1. the reaction CH3C(C)CH2* → CH3C(C)CH* + H* on Si-terminated Mo5Si3(110): rev-vdW-DF2 C-H distance in the transition state (breaking bond) 1.53 Å, magnitude of the transition state's imaginary frequency (rigid slab) 1264 cm-1, net Bader charge on the adsorbate in the transition state -1.78 e, zero-point correction to the forward barrier -0.19 eV
2. a-GaZnO (Ga:Zn = 2:1), Ga atom (bonded to 4 O; 3.20 Å from the defect) at an O vacancy (charge 0; the missing O was bonded to 2 Ga and 1 Zn; nearest metals Ga at 1.5 Å, Ga at 1.6 Å, Zn at 2.4 Å, Zn at 3.1 Å and Ga at 3.2 Å): HSE06 on r2SCAN geometries (remark: such values missed their lab check; a learned potential made the glass) quadrupole coupling C_Q of ⁷¹Ga 19.5 MHz
3. BP (F-43m) at a substitutional Te doping level of 6.7×10²⁰ cm⁻³ (P-site dopant fraction x = 1.56%), periodic dopants in the neutral charge state, lattice vectors of the r2SCAN-relaxed undoped host, spin-orbit effects omitted: TASK on r2SCAN geometries (remark: the same calculation in HSE06 missed its lab check) optical effective mass (undoped host with as many electrons in rigid bands) 0.352 m_e, unscreened plasma energy (undoped host with as many electrons in rigid bands) 1.62 eV
4. Si2H6(ads) on Si-terminated t-MoSi2(112) (F precoverage = 16.9 nm⁻²), simulation cell of 1.24 nm² in the surface plane: rev-vdW-DF2 (remark: this method missed its lab check on clean surfaces; the surface itself rearranges; the layer has a lower arrangement that the search missed; may include a further rebuilding of the surface) adsorption energy (negative if bound) -0.30 eV, change in adsorption energy from the clean surface (positive if weaker) 0.08 eV
5. monoclinic HfO2 (space group P21/c), Bi on Hf's site, charge 0, spin 1/2, about C1 symmetry, nucleus: O with 2 Hf at 2.06 to 2.07 Å and 1 Bi at 2.19 Å, 2.19 Å from the atom with the most spin: r2SCAN on HSE06 geometries (remark: this charge is never the stable one) net spin on the atom (in its Voronoi cell) 0.079 electrons
6. reaction W((CH3)3CN)2(N(CH3)2)2(g) + 6 H2O2(g) → W(s) + 12 CO(g) + 21 H2(g) + 2 N2(g): rev-vdW-DF2 (remark: this method missed its lab check, putting depositions too far uphill) electronic reaction energy 5.64 eV, reaction free energy with each gas at 1 bar (200 °C) -17.17 eV, reaction free energy with each gas at 1 bar (300 °C) -20.89 eV, reaction free energy with each gas at 1 bar (400 °C) -24.63 eV
7. amorphous In2O3, In atom (with a share of the trapped electrons; neighbours O at 2.14, 2.17, 2.24 and 2.24 Å; nearest metal In at 3.09 Å; 1.69 Å from the defect) at an O vacancy (charge 0; the missing O was bonded to 4 In; nearest metals In at 1.7 Å, In at 2.0 Å, In at 2.3 Å, In at 2.7 Å and In at 3.4 Å): LAK ΔSCF on r2SCAN geometries (remark: not checked against measurements; a learned potential made the glass) core-level In 3d binding-energy shift (relative to its element's mean in the defect-free film) -0.20 eV
8. bare tetragonal SrTiO3(001), TiO2-ended, ordered monolayer of the sulfonic acid C12H26O3S (R-SO3H → RSO3* + H*, R = dodecyl, H* on a surface anion), Γ = 3.3 molecules nm⁻², 1/cell: rev-vdW-DF2 (remark: this kind of calculation missed its lab check; such changes were mostly too negative) change in work function on coating (the step in the vacuum level, with no band bending) -1.12 eV
9. one N atom on an unsupported h-BN monolayer with a 21.8° misorientation tilt boundary of five- and seven-membered rings bearing B–B bonds, relaxed defect has out-of-plane asymmetry, one face labeled upper, at the transition state for passing through it: r2SCAN+rVV10 (remark: bonds of the sheet break open; changing places with one of the sheet's atoms may be far easier) net spin moment 1 μB
10. Cl_O defect in amorphous InGaZnO4 with a low mass density of 5.53 g cm⁻³, averaged across sites: HISS (remark: a learned potential made the glass; not checked against measurements; the sites that gave a value needn't be typical; some of the neutral vacancies are shallow in r2SCAN, and may ionise in a larger cell) Fermi level, counted upwards from the conduction band minimum, at which the ion takes two electrons and parts into a neutral O vacancy and a distant ion (charge +1) 0.05 eV
11. α-cristobalite SiO2(101) with 4.9 single silanols per nm², band of the O-H stretch of weakly hydrogen-bonded OH bonded to Si (2 modes per cell) at the reacting site after the step In-O-H* + HfCl4 → In-O-HfCl3* + HCl (earlier: InMe3 binds at O-H and loses Me as CH4, then H2O replaces the grafted group's Me with OH, releasing CH4 (twice)), 1.6 nm² cell: r2SCAN+rVV10 (remark: such values missed their lab check in r2SCAN+rVV10; the product may have lower forms) harmonic wavenumber of the band's lowest mode 3750 cm-1, harmonic wavenumber of the band's highest mode 3779 cm-1, harmonic wavenumber (as seen by a field normal to the surface) 3755 cm-1, harmonic wavenumber (as seen by a field parallel to the surface) 3764 cm-1
12. P vacancy near the interface between Al2O3 and In-terminated InP(001), distance into InP from interface 1 of 2.0 Å, interface 1 being the upper (001) face of InP with cation termination, against Al2O3, neighbours 4 In: r²SCAN (remark: one site in one model; includes a wider rearrangement of the stack; not converged with the cell's size; a charge may be bound only by the small cell; the same calculation in HSE06 missed its lab check) transition level above valence band of InP (0/-1) 0.99 eV